Crystal	Space group	Case	Method	Remark	Result
bare α-Al2O3(0001)	-	Ta atom (bonded to 5 F, and to 3 O of the surface) of intact adsorbed TaF5, coverage 0.73 per nm²	r²SCAN on r²SCAN+rVV10 geometries	-	initial-state Bader charge of Ta (no core hole) 3.08 e
gaseous Zn(C2H5)(NH2)	-	-	ωB97X-D3(BJ)	-	permanent dipole moment 0.64 D
the reaction NH3* + F* → NH2* + HF* on Mo(321) precovered with 10.8 F per nm²	-	1.11 nm² cell	rev-vdW-DF2	this method missed its lab check on clean surfaces' barriers; a lower minimum lies just before the saddle	energy barrier measured from the isolated adsorbed reactants 0.94 eV
bare InAs(110)	-	surface As atom (bonded to 3 In, and to In of the adsorbate; 0.3 Å below the adsorbate-free surface's top heavy atom) beside the adsorbed product of the step InMe3 → InMe2* + Me*, coverage 0.64 per nm²	PBEsol ΔSCF on r²SCAN+rVV10 geometries	its lab check passed, but had no case like this; the product may have lower forms	arsenic 3d5/2 core-electron binding energy shift (ΔCEBE) from the same level in the substrate 0.12 eV
AlN(10-10), with one NH2 on each top Al and one H on each top N	-	reaction N-AlEt2* + NH2 → N-AlEt(CH2CH2)* + NH3 (hydrogen abstraction by a radical; following N-H* + AlEt3 → N-AlEt2* + C2H6; the grafted Al is bonded to one N and one NH2 of the surface), 0.93 nm² cell	r²SCAN+rVV10	-	E_HOMO − E_vac of the slab before the reaction step -5.56 eV; slab ε_LUMO referenced to the vacuum level (before reaction) -1.38 eV; change in outward electric dipole moment per cell on forming the activated complex from the unreacted surface 0.14 e Å
N substituting for O near the a-Al2O3/a-In3GaZn2O8 interface	-	d = 0.2 Å from interface 1 into a-Al2O3, local coordination 3 × Al	hybrid DFT (HSE06)	one site in one model	total spin magnetic moment (q = -1) 0.00 μ_B; d_min of the N atom (bond to Al, q = -1) 1.830 Å; atomic charge of N in the intrinsic atomic orbital basis, charge state -1 -1.13 e
magnesium cluster (n = 4) on a bare ZrN(100) substrate	-	no reaction with the surface	r²SCAN+rVV10	this method missed its lab check; the program warned about an electronic state	ΔE(upright or heaped − flat-lying) 1.76 eV
Ru	P63/mmc	Cl-Cl pair (Cl off-centre on a vacant Ru site), 96-site supercell, 2.84 Å apart, on lattice sites 2.71 Å apart, sharing no host neighbours, each Cl beside 3 Ru	DFT (r2SCAN)	this method missed its lab check on indium's pairs in Cu and Ag; may include binding to the vacancy beside Cl	binding energy of the complex (positive if association is favoured) 1.143 eV
gas-phase proton-transfer reaction Pt(CH3)(OH)(CO)2 + H2O → Pt(OH)2(CO)2 + CH4	-	-	transition-state theory with Eckart tunneling on PW6B95-D3(BJ)//ωB97X-D3(BJ)	the same calculation in ωB97M-V missed its lab check on rates	log10 of the bimolecular rate constant in cm³/(molecule·s) at 100 °C (high-pressure limit) -42.1; log10 of the bimolecular rate constant in cm³/(molecule·s) at 200 °C (high-pressure limit) -36.3; log10 of the bimolecular rate constant in cm³/(molecule·s) at 300 °C (high-pressure limit) -32.3; log10 of the bimolecular rate constant in cm³/(molecule·s) at 400 °C (high-pressure limit) -29.5
Zr silicate Zr-O scission by HF2⁻ (Zr(OH)3-OSi(OH)3 cluster, aqueous phase)	-	explicit solvation by 3 further H2O, 1 mol dm⁻³ etchant, mechanism in which the metal first coordinates the new ligand	ωB97M-V/C-PCM//B3LYP-D4	this method missed its lab check; includes the metal's uptake of water; the metal may hold too few waters; forms with a further bridge, which can be much lower, were left out	relative Gibbs energy of TS1 (Zr-F formation, 25 °C, separated reactants taken as zero) -40.2 kJ mol⁻¹; relative free energy of TS2 at 25 °C (Zr-F bond formation, separated reactants taken as zero) -79.2 kJ mol⁻¹
homogeneous gas reaction in which Ru(CH2CHCHCH2)(CO)2 oxidatively adds CH3OH to afford RuH(CH2CHCHCH2)(CH3O)(CO)2	-	-	transition-state theory with Eckart tunneling on r²SCAN-D4//ωB97X-D3(BJ)	the same calculation in ωB97M-V missed its lab check on rates; part of the path wasn't followed, so the barrier may be higher; may be far slower at low pressure	log10 of the bimolecular rate constant in cm³/(molecule·s) at 100 °C (high-pressure limit) -25.0; log10 of the bimolecular rate constant in cm³/(molecule·s) at 200 °C (high-pressure limit) -22.9; log10 of the bimolecular rate constant in cm³/(molecule·s) at 300 °C (high-pressure limit) -21.5; log10 of the bimolecular rate constant in cm³/(molecule·s) at 400 °C (high-pressure limit) -20.5
antipolar orthorhombic (Pbca) HfO2 with Gd on 6.25% of the cation sites and compensating vacancies on 1.56% of the O sites	-	clamped to the polar phase's (111) plane at +1% biaxial strain, in its own lowest orientation, one quasi-random Hf30Gd2O63 cell	DFT (LDA)	not checked against measurements	energy difference from the polar Pca2_1 film, E − E_film(Pca2_1) -10.1 meV per formula unit
the reaction Co(acac)2* → Co(CH3C(O)CHC(CH2)O)(acac)* + H* on Co/Si-terminated CoSi(100) precovered with 14.1 Si per nm²	-	1.56 nm² cell, acac: acetylacetonate	RPBE//rev-vdW-DF2	the surface itself rearranges	ETS relative to the gas-phase reactant 1.55 eV; ETS(covered) − ETS(clean), both relative to the gas phase 0.91 eV
CO adsorbed on the Ir(100) surface	-	-	RPBE//rev-vdW-DF2	the same calculation in rev-vdW-DF2 missed its lab check on binding energies	Gibbs free energy change on adsorption (harmonic) at 200 °C and 10 Pa -0.73 eV; Gibbs free energy change on adsorption (harmonic) at 300 °C and 10 Pa -0.50 eV; Gibbs free energy change on adsorption (harmonic) at 400 °C and 10 Pa -0.28 eV
In-Zn-O in the amorphous phase (In:Zn at. ratio 2:1)	-	O atom (of a hydroxyl; neighbours In at 2.07 Å (which has 5 O), In at 2.15 Å (6 O); H at 0.989 Å; 0.99 Å from the defect) at interstitial H (charge +1; as a hydroxyl; nearest metals Zn at 2.4 Å, In at 2.6 Å, In at 2.7 Å, In at 2.7 Å and Zn at 3.0 Å)	LAK with a full core hole on r²SCAN geometries	such values missed their lab check; a learned potential made the glass; includes a lasting rearrangement of the glass	oxygen K-edge absorption threshold shift ΔE relative to the same atom in the absence of the defect 2.17 eV; E_centroid(with defect) − E_centroid(without defect) for the same atom's O K-edge absorption 0.94 eV
clean NiSi(010) surface (indexed in Pnma with b as the shortest axis)	-	C atom (bonded to 2 H, C and S) of intact adsorbed BuSH, θ = 0.89 nm⁻²	r²SCAN ΔSCF on r²SCAN+rVV10 geometries	its lab check passed, but had no case like this; the thin slab distorts; the surface is metastable, as it has a lower form; at best metastable, as a reacted form is lower	C 1s binding energy (referenced to the Fermi level, calibrated to one measured line) 285.40 eV